Calculated properties

According to harmonic transition-state theory on RPBE//rev-vdW-DF2, the reaction RuCl2(CO)3* → RuCl2(CO)2* + CO* on Ru(0001) precovered with 7.9 CO per nm² (1.02 nm² cell) (remark: may be too fast, as any rise to the separated fragments isn't counted; the reactant is unbound in this method, so this means little) has a log10 k$_{fwd}$ (s⁻¹) at 200 °C of 4.6, a log10 k$_{fwd}$ (s⁻¹) at 300 °C of 6.0 and a log10 k$_{fwd}$ (s⁻¹) at 400 °C of 7.0. According to PBEsol on r²SCAN geometries, the recoil ejection of AlF from the surface of fluorinated α-Al2O3(0001), with 15.3 bridging F per nm², then modified (O replaced by 2 F: 0.7 per nm²) (AlF launched as a whole along the outward normal, its Al having 3 bonds to surface F and lying 1.63 Å below the outermost atom, 1.37 nm² surface cell, T = 0 K) (remark: not checked against measurements) has an energy required to fully detach neutral AlF without re-optimisation of either fragment of 12.27 eV. At the B3LYP-D4/C-PCM level, the third transition state in the aqueous cleavage of the Si-Ge bond of Si(GeH$_{3}$)(OH)F-GeH$_{3}$ (a cluster model of SiGe) by water (3 further explicit waters, in pure water, associative path; at this point: 2 H transfers) shows a Si–Ge distance to the leaving group of 4.177 Å and an unsigned wavenumber of the imaginary mode of 1024 1/cm. According to HSE06 on r²SCAN+rVV10 geometries, vacancy-compensated Hf-doped AlN in the layered hexagonal phase, kept flat, with 6.25% Hf and 2.08% vacancies per cation site (epitaxial constraint: wurtzite-phase (0001), biaxial strain +2%, single quasirandom configuration, Al$_{44}$Hf$_{3}$N$_{48}$) (remark: not checked against measurements) has an energy relative to the wz film of 223.2 meV per formula unit. According to HSE06, O-vacancy-assisted migration of O-site S in hexagonal La$_{2}$O$_{3}$ (P$\bar{3}$m1, #164) (path: the lowest for long-range travel within one plane, charge +2) (remark: not checked against measurements) has an E$_{m}$ of 1.62 eV, a pressure derivative of the migration barrier, dE_m/dP of 7.9 Å³, a biaxial strain sensitivity of the activation energy for migration, (001) plane, tension positive of -9 meV/%, a minimum strain derivative of the migration barrier over orientations, uniaxial stress along [100] (tensile strain positive) of -61 meV/% and a maximum strain derivative of the migration barrier over orientations, uniaxial stress along [100] (tensile strain positive) of 40 meV/%. At the HSE06 on r²SCAN geometries level, a Zn atom (bonded to 4 O; 3.46 Å from the defect) at interstitial H (charge -1; as a hydroxyl; nearest metals Ga at 2.3 Å, Zn at 2.3 Å, Zn at 2.6 Å, Zn at 2.7 Å and Zn at 2.8 Å) in amorphous mixed oxide of indium, gallium and zinc in the atomic proportions 1:3:6 (remark: such values missed their lab check; a learned potential made the glass; metals trap two of the electrons, and in HSE06 such forms are almost never as stable as charge +1; the sign means little, as η is near 1) shows a C_Q(⁶⁷Zn) of 18.5 MHz. At the r²SCAN+rVV10 level, a freestanding Hf$_{0.5}$Zr$_{0.5}$O$_{2}$ membrane with (211) faces and 5 cation layers, derived from the antipolar orthorhombic Pbca polymorph (bare slab biaxially strained by -3%, Hf and Zr on alternating cation planes, indices based on a 10.0 × 5.2 × 5.1 Å unit cell) (remark: the same calculation in HSE06 missed its lab check; the k-mesh can miss a band edge) shows an ionisation potential from the bulk valence band maximum at the higher-vacuum-level face of 7.72 eV and a bulk-referenced IP of the surface with the lower vacuum energy of 7.05 eV. At the RPBE//r²SCAN+rVV10 level, a neutral S atom on Ge's site in H-covered Ge(111) (1.25 nm² surface cell) (remark: r2SCAN+rVV10 missed its lab check) shows a segregation energy from layer 8 to the surface layer, with the site's H released as ½ H$_{2}$ gas (negative if favorable) of -1.38 eV. At the r²SCAN with semicore states level, a Zn atom (bonded to 4 O at 1.91 to 2.17 Å) in amorphous Ga-Zn oxide (Ga:Zn = 1:5) (defect-free, quenched sample 7) (remark: such values missed their lab check; a learned potential made the glass) shows a C_Q(⁶⁷Zn) of 28.9 MHz. According to transition-state theory on r²SCAN+rVV10, a single aluminum adatom on aluminum (111) with tungsten on a quarter of the top-layer lattice sites (remark: not checked against measurements; the added element's arrangement is assumed) has a hopping rate per path in the easiest direction at 25 °C of 14 s⁻¹, a hopping rate per path in the easiest direction at 100 °C of 2800 s⁻¹, a hopping rate per path in the easiest direction at 250 °C of 1.2e+06 s⁻¹ and a hopping rate per path in the easiest direction at 400 °C of 3.3e+07 s⁻¹. According to rev-vdW-DF2, OH on the bare niobium (110) surface (undissociated, 0.81 molecules/nm²) (remark: the same calculation in r2SCAN+rVV10 missed its lab check) has an E$_{ads}$ (negative for stable adsorption) of -5.09 eV. According to dielectric-dependent range-separated hybrid r²SCAN, Ca on Mo's site in free-standing monolayer 2H-MoS2 (remark: such values missed their lab check) has an ε(+/0) − E$_{v}$ of 0.34 eV, an E$_{c}$ − ε(+/0) of 2.42 eV, an ε(+1/0) vs. vacuum of -6.32 eV, an ε(0/-) − E$_{v}$ of 1.34 eV, an E$_{c}$ − ε(0/-) of 1.41 eV and an ε(0/-1) vs. vacuum of -5.32 eV. According to r²SCAN on r²SCAN+rVV10 geometries, reacted W(CO)6 (turned into C6H2NO6W (with NH2 from the slab, on Hf)) on HfO$_{2}$(001) (monoclinic, aminated, 3.8 bridging NH$_{2}$ + 3.8 bridging OH per nm²) (adsorbed at a surface density of 0.95 × 10¹⁴ per cm²) (remark: the surface is metastable, as it has a lower form; other products may be lower) has an adsorption-induced vacuum level shift ΔE$_{vac}$ (relative to the surface without adsorbate) of 0.82 eV. According to PBEsol on HSE06 geometries, Si on the C site next to substitutional vanadium on the Si site in 4H-SiC (P6$_{3}$mc, #186) (4H polytype, charge -1, spin 1, on the quasi-cubic site of C and the quasi-cubic site of Si, about C3v symmetry, nucleus: Si with 3 Si at 2.17 to 2.18 Å and 1 V at 2.28 Å, part of the defect, 2.28 Å from the atom with the most spin) has a Voronoi atomic spin population ρ of 0.021 electrons. According to PBEsol, the band of the O-H stretch of hydrogen-bonded OH bonded to Si (the higher in wavenumber of 2 such; one mode per cell) at the reacting site before the step O-H* + O-MoCl4* → (O)2MoCl3* + HCl (earlier: MoCl5 binds at O-H and loses Cl as HCl) on SiO$_{2}$ (amorphous, surface OH: 4.1 nm⁻²) (cell area 1.5 nm²) (remark: not checked against measurements; one small patch, and a learned potential made the glass) has an integrated IR absorption intensity per cell, polarised along the surface normal of 6.0 km/mol. At the HSE06 on r²SCAN+rVV10 geometries level, wurtzite AlN with 16.7% Zn and 16.7% Hf on the cation sublattice ((0001) layer, -1% biaxial strain, one quasi-random Al$_{32}$Zn$_{8}$Hf$_{8}$N$_{48}$ structure, lowest polarization-inversion path found with no constraint on the path, 48 formula units) shows a calculated bandgap energy (at the transition state) of 3.07 eV. At the HISS level, substitutional Ni on the Ti site in rutile (TiO$_{2}$) (μ$_{tot}$(q = 0) = 0 μB, μ$_{tot}$(q = -1) = 1 μB) (remark: the same atoms are lower as another defect; the spin is unsure; a lower electronic state was found; depends on the cell's size; from an extrapolated curve; such barriers missed their lab check, and real ones can be far lower) shows a classical electron capture barrier at charge 0 from the configuration coordinate diagram of 1.32 eV. At the TASK on r²SCAN geometries level, Te-doped β-Ga$_{2}$O$_{3}$ (C2/m, 4.17% of Ga sites substituted, 1.6×10²¹ cm⁻³) (ordered array of neutral impurities, 6 nearest-neighbor O, pure host's r2SCAN lattice, local symmetry C$_{s}$, spin-orbit coupling neglected) (remark: not checked against measurements; another form is close in energy, and other methods may prefer it; the conduction band edge is ill-defined) shows a shift upon doping of the lowest component of the split minority-spin CBM of -2.853 eV, a share of the minority-spin CBM spectral weight carried by the lowest split level of 18 %, an energy of the second-lowest minority-spin CBM-derived level relative to the undoped CBM of 0.321 eV and a share of the conduction-band-edge spectral weight in its second-lowest split component (minority spin) of 77 %. At the CCSD(T)//ωB97X-D3(BJ) level, the exchange reaction AlHCl$_{2}$(g) + SiH$_{4}$(g) → AlH$_{2}$Cl(g) + SiH$_{3}$Cl(g) (remark: not checked against measurements) shows an enthalpy change from reactants to products at 298 K of 73.0 kJ mol⁻¹. At the r²SCAN with half a core hole level, an O atom (neighbours Ga at 1.90 Å (which has 4 O), Zn at 1.93 Å (3 O), Zn at 2.14 Å (4 O), In at 2.19 Å (5 O)) in amorphous InGaZnO4 (defect-free, quenched sample 1, 1 eV broadening, energy scale calibrated to ZnO's measured peak) (remark: not checked against measurements; a learned potential made the glass) shows an O K-edge absorption cross section at the 1st of 3 peaks of 1.60 Mb, an O K-edge XAS peak cross-section (peak 2 of 3) of 0.61 Mb and an oxygen K-edge X-ray absorption cross section at peak 3 of 3 of 0.57 Mb. According to rev-vdW-DF2//r²SCAN+rVV10, the ligand transfer F* + AlCl(CH3)2 → CH3* + AlFCl(CH3), which hands CH3 to a top In atom (originally bonded to 3 O and 3 F; already with 2 CH3 in place of as many F; already 2.7 Å from its original site) on fluorinated bixbyite In$_{2}$O$_{3}$(111) with 3.4 F/nm² (1.78 nm² surface cell) (remark: r2SCAN+rVV10 missed its lab check on barriers; the barrier may be largely the molecule's release from another site) has an E$_{TS}$ − E$_{separated}$ reactants of -0.69 eV. According to r²SCAN, a free-standing [2$\bar{1}$$\bar{1}$0] NW (diameter 1.56 nm) of TaN (P$\bar{6}$m2, #187) (52 atoms per unit cell, composition Ta$_{26}$N$_{26}$) (remark: not checked against measurements; magnetic here, unlike the bulk, perhaps spuriously) has an E − E$_{bulk}$ per atom at 0 K of 0.586 eV/atom and a surface excess energy based on nominal area at 0 K of 3.39 J m⁻². At the r²SCAN level, the 12 O atoms (those within 4 Å of the defect) at an O vacancy holding one H (charge +1; as H on metal; the missing O was bonded to 2 In, 1 Ga and 1 Zn; nearest metals Ga at 1.7 Å, In at 2.2 Å, In at 2.5 Å, Zn at 2.5 Å and Ga at 3.2 Å) in amorphous mixed oxide of indium, gallium and zinc in the atomic proportions 2:1:3 (remark: not checked against measurements; a learned potential made the glass; without the cell's charged background, about 0.2 eV higher per unit of positive charge) shows an average defect-induced change in the initial-state O 1s binding energy of the same atoms of 0.13 eV. According to ωB97X-D3(BJ), the association complex formed by VCl$_{4}$ and Zn(C$_{2}$H$_{5}$)$_{2}$ in the gas phase before they exchange ligands to yield V(C$_{2}$H$_{5}$)Cl$_{3}$ and Zn(C$_{2}$H$_{5}$)Cl (spin multiplicity 2) has a V–Cl distance (bond broken in the reaction) of 2.13 Å, a V–Cl Mayer BO (bond cleaved in the reaction) of 1.16, a Zn–C distance (bond broken in the reaction) of 1.96 Å, a Zn–C Mayer BO (bond cleaved in the reaction) of 0.97, a vanadium–carbon distance for the bond that the reaction forms of 3.85 Å and a Mayer bond order of the V–C bond formed in the reaction of 0.00.